Relaxed structures from a DFT study of Ta on Si's site at the Si core of the 90° Shockley partial in SiC (F-43m)

They can include metastable forms and reference structures, such as a clean host or a free molecule. Learned potentials proposed many of the starting structures, and made any amorphous part.

The defect in the dipole's cell (C288Si287Ta, charge +1), relaxed in r2SCAN:
576
Lattice="15.0888 -15.1411 0.0158 16.9147 15.1411 -0.0209 0 0 12.3218" pbc="T T T"
C 12.054 -10.417 0.01
Si 13.836 -9.78 0.009
C 8.445 -7.883 0.017
C 13.825 -7.884 0.006
Si 15.61 -7.255 0.005
C 15.649 -5.364 0.005
C 20.928 -5.38 0.005
Si 22.701 -4.786 0.022
Si 6.591 -4.727 0.012
Si 17.437 -4.733 0.003
C 22.755 -2.901 0.024
C 27.844 -2.919 0.008
C 6.424 -2.826 0.008
C 12.213 -2.827 0.001
C 17.545 -2.844 0.001
Si 2.857 -2.192 0.012
Si 14.055 -2.198 0.002
C 2.606 -0.304 0.032
C 14.298 -0.315 0.004
Si 0.799 0.324 0.004
Si 5.985 0.419 0.015
C 16.279 2.211 -0.002
C 27.266 2.156 0.005
Si 18.082 2.843 -0.006
Si 29.041 2.827 -0.007
Si 12.825 2.896 -0.001
C 18.153 4.733 0.001
C 23.549 4.682 0.029
C 12.865 4.76 0.005
Si 25.352 5.325 0.005
Si 14.629 5.376 0.002
Si 19.949 5.352 0.005
C 9.339 7.241 -0.004
C 14.635 7.253 0.006
C 19.964 7.251 0.003
Si 11.104 7.851 0.019
Si 16.399 7.886 0
Si 21.751 7.878 0.007
C 11.081 9.713 0.047
C 16.36 9.773 -0.004
C 21.723 9.783 -0.003
Si 12.826 10.354 0.006
Si 18.122 10.408 -0.007
C 18.022 12.298 -0.015
Si 14.467 12.906 -0.017
Si 10.919 0.491 0.133
Si 23.544 2.754 0.065
Si 24.524 -2.325 0.17
C 25.057 -0.501 0.606
Si 8.808 0.526 1.187
C 26.589 -0.495 1.316
C 13.049 -12.936 1.546
C 14.737 -10.406 1.548
C 20.025 -10.356 1.532
Si 16.503 -9.769 1.547
C 11.133 -7.891 1.548
C 16.491 -7.883 1.545
C 21.775 -7.879 1.537
Si 12.934 -7.258 1.548
Si 23.546 -7.292 1.55
Si 18.262 -7.248 1.544
C 12.972 -5.355 1.549
C 18.294 -5.367 1.543
C 7.555 -5.297 1.549
Si 20.07 -4.752 1.545
Si 9.389 -4.7 1.528
Si 14.78 -4.731 1.547
C 20.153 -2.868 1.54
C 9.501 -2.771 1.539
C 14.89 -2.837 1.549
Si 16.707 -2.203 1.54
C 22.173 -0.382 1.489
C 16.94 -0.317 1.526
Si 18.766 0.312 1.498
Si 30.168 0.311 1.511
C 3.251 2.235 1.534
C 13.647 2.218 1.541
C 18.962 2.2 1.528
C 8.445 2.331 1.465
Si 20.796 2.804 1.534
Si 4.967 2.923 1.522
Si 15.428 2.85 1.54
Si 10.204 2.952 1.525
C 15.495 4.736 1.542
C 20.847 4.71 1.543
C 26.244 4.665 1.539
C 10.218 4.795 1.537
Si 6.693 5.408 1.507
Si 11.99 5.381 1.544
Si 17.275 5.367 1.541
C 17.289 7.258 1.541
C 22.668 7.252 1.55
Si 13.747 7.872 1.547
Si 19.068 7.889 1.541
C 13.712 9.748 1.549
C 19.037 9.786 1.536
Si 15.459 10.394 1.537
Si 20.812 10.428 1.539
C 15.366 12.279 1.524
Si 17.101 12.93 1.525
C 16.882 14.821 1.519
Si 14.809 -12.295 1.55
Si 11.132 -9.81 1.552
Si 7.546 -7.241 1.561
C 23.543 -5.446 1.559
Si 25.292 -4.839 1.625
C 3.802 -2.812 1.563
Si 21.928 -2.272 1.554
Si 26.964 -2.331 1.555
Si 11.397 -2.158 1.55
Si 5.565 -2.133 1.591
C 11.756 -0.301 1.591
C 5.321 -0.246 1.61
Si 13.508 0.33 1.56
Si 3.459 0.352 1.567
Si 26.268 2.724 1.552
Si 22.654 5.325 1.568
C 11.988 7.242 1.556
C 25.263 -2.996 1.715
C 24.384 2.107 1.657
Si 23.921 0.231 1.869
C 9.091 -0.276 2.903
C 29.275 -0.337 3.011
Si 21.343 0.269 3.019
Si 27.399 0.263 2.963
Si 7.571 2.956 3.019
C 7.577 4.805 3.041
C 15.71 -12.926 3.089
Si 17.456 -12.282 3.094
C 12.05 -10.425 3.089
C 17.392 -10.399 3.087
Si 13.833 -9.785 3.087
Si 19.144 -9.753 3.082
C 8.444 -7.886 3.098
C 13.825 -7.889 3.086
C 19.13 -7.884 3.083
Si 15.61 -7.257 3.085
Si 20.895 -7.271 3.08
Si 10.242 -7.247 3.09
C 15.65 -5.367 3.084
C 20.905 -5.415 3.084
C 10.269 -5.321 3.085
Si 22.671 -4.845 3.092
Si 12.096 -4.712 3.093
Si 17.437 -4.734 3.083
Si 6.65 -4.639 3.096
C 22.678 -3.02 3.089
C 27.846 -2.905 3.103
C 12.196 -2.812 3.111
C 17.542 -2.847 3.08
C 6.647 -2.664 3.088
Si 2.85 -2.196 3.096
Si 14.048 -2.193 3.097
Si 19.332 -2.222 3.077
Si 8.616 -2.103 3.055
C 2.615 -0.305 3.089
C 14.301 -0.309 3.112
C 19.55 -0.334 3.056
Si 0.813 0.325 3.072
Si 16.111 0.325 3.086
Si 10.871 0.35 3.097
C 11.014 2.237 3.059
C 16.286 2.212 3.078
C 21.659 2.157 3.096
C 27.242 2.162 3.065
C 5.816 2.358 3.065
Si 18.089 2.841 3.073
Si 29.03 2.816 3.061
Si 12.792 2.856 3.076
C 12.845 4.734 3.083
C 18.159 4.735 3.078
C 23.546 4.681 3.129
Si 25.352 5.323 3.087
Si 9.341 5.402 3.073
Si 14.619 5.362 3.082
Si 19.957 5.357 3.083
C 14.628 7.243 3.085
C 9.338 7.252 3.082
C 19.977 7.265 3.08
Si 11.107 7.847 3.102
Si 16.395 7.881 3.081
Si 21.77 7.903 3.086
C 11.09 9.698 3.129
C 16.357 9.769 3.077
C 21.763 9.831 3.075
Si 12.825 10.357 3.095
Si 18.119 10.405 3.075
C 18.016 12.295 3.067
Si 14.461 12.915 3.056
Si 6.005 0.51 3.215
Si 23.533 2.755 3.186
Si 24.358 -2.349 3.267
C 23.846 -0.514 3.731
Si 8.099 0.518 4.255
C 22.307 -0.502 4.404
C 26.732 -0.382 4.548
C 8.435 2.324 4.548
C 13.035 -12.94 4.622
Si 14.803 -12.301 4.628
C 14.733 -10.41 4.628
C 20.026 -10.36 4.629
Si 11.15 -9.788 4.631
Si 16.501 -9.773 4.627
C 11.144 -7.881 4.627
C 16.489 -7.887 4.625
C 21.777 -7.878 4.62
Si 12.94 -7.254 4.626
Si 18.259 -7.252 4.622
Si 23.546 -7.282 4.637
Si 7.544 -7.235 4.638
C 12.98 -5.357 4.625
C 18.29 -5.374 4.623
C 23.544 -5.429 4.644
C 7.551 -5.299 4.633
Si 20.063 -4.765 4.622
Si 9.368 -4.671 4.629
Si 14.784 -4.732 4.625
C 20.14 -2.892 4.62
C 3.804 -2.83 4.624
C 14.9 -2.843 4.628
C 9.41 -2.739 4.635
Si 21.91 -2.329 4.611
Si 26.958 -2.274 4.632
Si 16.711 -2.204 4.623
Si 5.569 -2.141 4.633
C 16.943 -0.318 4.621
Si 3.41 0.339 4.646
Si 13.444 0.341 4.648
Si 18.747 0.316 4.603
Si 30.147 0.308 4.571
C 3.249 2.231 4.621
C 13.637 2.221 4.62
C 18.95 2.206 4.617
Si 15.425 2.847 4.617
Si 20.777 2.819 4.621
Si 26.338 2.804 4.638
Si 4.972 2.915 4.62
Si 10.193 2.904 4.598
C 15.493 4.734 4.621
C 20.84 4.721 4.627
C 26.279 4.71 4.622
C 10.214 4.767 4.608
Si 22.647 5.339 4.649
Si 6.695 5.405 4.593
Si 11.984 5.37 4.626
Si 17.275 5.365 4.619
C 11.986 7.234 4.638
C 17.289 7.255 4.62
C 22.665 7.26 4.63
Si 13.747 7.866 4.627
Si 19.069 7.886 4.62
C 13.715 9.74 4.628
C 19.036 9.781 4.614
Si 15.459 10.395 4.616
Si 20.812 10.422 4.615
C 15.365 12.285 4.603
Si 17.102 12.931 4.604
C 16.883 14.824 4.584
Si 25.301 -4.827 4.684
C 25.278 -2.976 4.74
Si 11.311 -2.156 4.656
C 5.158 -0.279 4.68
C 11.578 -0.271 4.695
C 24.557 2.141 4.741
Si 24.988 0.257 4.954
C 7.82 -0.284 5.96
Si 21.517 0.26 6.048
Si 8.318 -2.137 6.093
C 19.638 -0.337 6.102
C 29.357 -0.341 6.126
Si 27.564 0.261 6.082
C 21.691 2.159 6.138
C 5.87 2.26 6.143
Si 7.583 2.94 6.1
C 7.576 4.793 6.126
Si 9.343 5.389 6.147
C 18.027 12.298 6.146
Si 14.466 12.906 6.143
C 15.705 -12.927 6.17
Si 17.452 -12.282 6.171
C 12.055 -10.419 6.171
C 17.392 -10.396 6.167
Si 13.836 -9.781 6.17
Si 19.144 -9.739 6.161
C 8.444 -7.881 6.178
C 13.826 -7.886 6.167
C 19.136 -7.867 6.163
Si 15.611 -7.255 6.166
Si 20.906 -7.251 6.161
Si 10.244 -7.247 6.165
C 15.651 -5.365 6.166
C 20.928 -5.38 6.166
C 10.278 -5.332 6.152
Si 22.701 -4.786 6.183
Si 6.599 -4.695 6.172
Si 12.098 -4.72 6.162
Si 17.438 -4.733 6.164
C 22.755 -2.901 6.185
C 27.843 -2.919 6.168
C 6.524 -2.802 6.167
C 12.206 -2.827 6.162
C 17.548 -2.844 6.161
Si 2.868 -2.194 6.172
Si 14.047 -2.198 6.163
Si 19.345 -2.22 6.153
C 2.61 -0.307 6.191
C 14.297 -0.315 6.164
Si 0.803 0.322 6.164
Si 16.099 0.324 6.152
Si 6.044 0.367 6.175
C 16.279 2.212 6.159
C 27.266 2.156 6.166
C 11.071 2.345 6.152
Si 18.082 2.843 6.155
Si 23.544 2.755 6.226
Si 29.041 2.826 6.154
Si 12.825 2.899 6.16
C 18.154 4.734 6.162
C 23.549 4.683 6.19
C 12.867 4.763 6.166
Si 25.351 5.328 6.166
Si 14.63 5.378 6.163
Si 19.95 5.355 6.166
C 9.339 7.241 6.157
C 14.636 7.254 6.167
C 19.967 7.254 6.163
Si 11.104 7.851 6.18
Si 16.4 7.887 6.161
Si 21.755 7.887 6.168
C 11.081 9.713 6.208
C 16.362 9.774 6.157
C 21.731 9.791 6.157
Si 12.826 10.354 6.167
Si 18.124 10.409 6.154
Si 24.524 -2.325 6.331
Si 10.917 0.501 6.297
C 25.057 -0.501 6.767
Si 8.813 0.513 7.316
C 26.589 -0.495 7.477
C 9.416 -2.735 7.595
C 8.446 2.322 7.624
C 13.049 -12.937 7.707
Si 14.809 -12.296 7.71
C 14.737 -10.407 7.709
C 20.027 -10.363 7.689
Si 11.132 -9.81 7.711
Si 16.503 -9.77 7.707
C 11.134 -7.893 7.705
C 16.492 -7.884 7.705
C 21.775 -7.879 7.697
Si 12.934 -7.259 7.707
Si 23.546 -7.292 7.71
Si 7.545 -7.234 7.719
Si 18.262 -7.248 7.703
C 12.974 -5.357 7.705
C 18.295 -5.367 7.704
C 23.543 -5.446 7.72
C 7.551 -5.295 7.709
Si 20.07 -4.752 7.706
Si 9.371 -4.667 7.665
Si 14.781 -4.731 7.705
C 20.154 -2.868 7.701
C 3.821 -2.811 7.716
C 14.894 -2.838 7.705
Si 21.928 -2.272 7.715
Si 26.964 -2.331 7.716
Si 11.354 -2.152 7.683
Si 16.709 -2.203 7.698
Si 5.603 -2.141 7.725
C 22.174 -0.381 7.65
C 11.758 -0.3 7.749
C 16.941 -0.317 7.686
Si 3.468 0.348 7.721
Si 13.506 0.329 7.719
Si 18.767 0.312 7.659
Si 30.168 0.31 7.671
C 3.256 2.232 7.693
C 13.648 2.219 7.701
C 18.962 2.2 7.689
Si 26.268 2.724 7.713
Si 20.797 2.805 7.694
Si 4.975 2.911 7.673
Si 10.2 2.95 7.684
Si 15.428 2.851 7.701
C 15.495 4.736 7.703
C 20.847 4.71 7.704
C 26.244 4.665 7.7
C 10.218 4.795 7.699
Si 22.654 5.327 7.728
Si 6.693 5.408 7.665
Si 11.989 5.381 7.705
Si 17.275 5.368 7.702
C 11.988 7.242 7.717
C 17.29 7.259 7.702
C 22.668 7.254 7.71
Si 13.747 7.872 7.708
Si 19.07 7.89 7.701
C 13.712 9.748 7.71
C 19.04 9.788 7.697
Si 15.46 10.394 7.697
Si 20.817 10.431 7.695
C 15.366 12.279 7.684
Si 17.101 12.93 7.683
C 16.882 14.821 7.678
Si 25.292 -4.839 7.786
C 5.329 -0.254 7.771
C 24.384 2.107 7.817
C 25.263 -2.996 7.876
Si 23.921 0.231 8.03
C 9.088 -0.271 9.048
Si 8.608 -2.095 9.146
Si 27.399 0.263 9.124
C 15.709 -12.926 9.249
C 12.05 -10.425 9.249
C 17.392 -10.399 9.246
Si 13.833 -9.785 9.248
Si 19.144 -9.753 9.238
C 13.825 -7.889 9.246
C 19.131 -7.884 9.242
Si 15.61 -7.257 9.245
Si 20.895 -7.27 9.24
Si 10.242 -7.246 9.24
C 15.65 -5.367 9.244
C 20.905 -5.415 9.245
C 10.268 -5.318 9.221
Si 12.096 -4.712 9.243
Si 17.437 -4.734 9.243
C 12.196 -2.812 9.243
C 17.542 -2.847 9.24
Si 2.85 -2.196 9.242
Si 14.049 -2.192 9.245
Si 19.332 -2.222 9.238
C 2.614 -0.305 9.244
C 19.55 -0.334 9.217
C 29.275 -0.337 9.171
Si 0.812 0.325 9.229
Si 16.112 0.325 9.245
Si 21.344 0.269 9.179
Si 10.868 0.35 9.248
C 11.014 2.236 9.22
C 16.287 2.212 9.239
C 27.242 2.162 9.225
C 5.816 2.361 9.228
Si 18.089 2.842 9.234
Si 29.03 2.816 9.221
Si 12.792 2.855 9.236
Si 7.572 2.963 9.166
C 12.846 4.734 9.244
C 18.16 4.736 9.239
C 7.576 4.809 9.201
Si 25.352 5.323 9.247
Si 9.342 5.403 9.233
Si 14.619 5.363 9.243
Si 19.957 5.358 9.243
C 14.628 7.243 9.246
C 9.338 7.253 9.243
C 19.977 7.265 9.241
Si 16.395 7.881 9.242
Si 21.77 7.903 9.246
C 16.358 9.769 9.238
C 21.762 9.832 9.237
Si 18.119 10.405 9.234
C 18.016 12.295 9.223
Si 14.461 12.915 9.217
Si 17.456 -12.282 9.25
C 8.444 -7.886 9.256
Si 22.671 -4.845 9.253
Si 6.65 -4.639 9.252
C 22.678 -3.02 9.25
C 27.846 -2.905 9.263
C 6.646 -2.662 9.257
C 14.303 -0.309 9.27
C 21.659 2.157 9.257
Si 23.533 2.755 9.346
C 23.546 4.681 9.289
Si 11.107 7.847 9.263
C 11.09 9.698 9.29
Si 12.826 10.357 9.255
Si 24.358 -2.349 9.428
Si 5.988 0.513 9.366
C 23.846 -0.514 9.892
Si 8.087 0.546 10.371
C 22.307 -0.502 10.565
C 9.482 -2.766 10.692
C 26.733 -0.382 10.709
Si 30.147 0.308 10.731
C 8.435 2.335 10.703
C 16.884 14.824 10.744
C 13.035 -12.94 10.783
Si 14.803 -12.3 10.788
C 14.733 -10.41 10.789
C 20.023 -10.353 10.788
Si 11.15 -9.787 10.79
Si 16.501 -9.772 10.787
C 11.143 -7.877 10.783
C 16.489 -7.886 10.786
C 21.777 -7.877 10.781
Si 12.939 -7.253 10.785
Si 18.259 -7.252 10.783
Si 23.546 -7.282 10.798
Si 7.544 -7.244 10.797
C 12.978 -5.355 10.782
C 18.289 -5.374 10.784
C 23.545 -5.429 10.806
C 7.553 -5.301 10.793
Si 20.063 -4.765 10.783
Si 25.301 -4.827 10.845
Si 9.382 -4.704 10.769
Si 14.784 -4.731 10.784
C 20.139 -2.892 10.782
C 3.784 -2.831 10.778
C 14.897 -2.842 10.783
Si 21.91 -2.329 10.772
Si 26.959 -2.274 10.793
Si 11.359 -2.158 10.792
Si 16.71 -2.203 10.781
Si 5.53 -2.132 10.769
C 5.146 -0.272 10.837
C 11.581 -0.274 10.849
C 16.943 -0.318 10.782
Si 3.396 0.343 10.803
Si 13.449 0.341 10.806
Si 18.747 0.316 10.764
C 3.244 2.234 10.78
C 13.636 2.22 10.781
C 18.95 2.205 10.778
Si 15.426 2.847 10.778
Si 20.777 2.819 10.782
Si 26.338 2.804 10.798
Si 4.962 2.928 10.775
Si 10.195 2.906 10.756
C 15.492 4.734 10.782
C 20.84 4.72 10.788
C 26.279 4.71 10.783
C 10.214 4.767 10.769
Si 22.647 5.337 10.81
Si 6.694 5.407 10.753
Si 11.984 5.371 10.786
Si 17.275 5.364 10.78
C 11.986 7.234 10.799
C 17.288 7.255 10.781
C 22.664 7.258 10.791
Si 13.747 7.866 10.788
Si 19.067 7.884 10.781
C 13.715 9.74 10.789
C 19.033 9.779 10.775
Si 15.459 10.395 10.777
Si 20.807 10.419 10.772
C 15.365 12.285 10.763
Si 17.102 12.932 10.762
C 25.278 -2.976 10.901
C 24.557 2.141 10.902
Si 24.988 0.257 11.115
C 7.75 -0.175 12.117
Si 21.516 0.259 12.209
Si 27.565 0.261 12.243
C 15.703 -12.926 12.331
Si 17.449 -12.279 12.332
C 17.391 -10.394 12.328
Si 19.142 -9.735 12.323
C 19.136 -7.865 12.324
Si 10.246 -7.253 12.325
Si 20.906 -7.251 12.322
C 10.28 -5.333 12.312
Si 12.104 -4.721 12.323
Si 19.343 -2.22 12.314
Ta 8.337 -2.105 12.263
C 19.637 -0.337 12.263
C 29.358 -0.341 12.287
Si 16.1 0.324 12.313
C 21.691 2.158 12.299
C 5.85 2.288 12.305
C 11.066 2.337 12.313
Si 7.577 2.943 12.258
C 7.575 4.793 12.288
Si 9.342 5.389 12.308
